formula, space group, system, functional, remark, c [Å]
rhombohedral HfNiSi, "R-3m, No. 166", "zirconium-for-hafnium substitution (10-fold site), 25% Zr", HSE06, doubtful, 40.48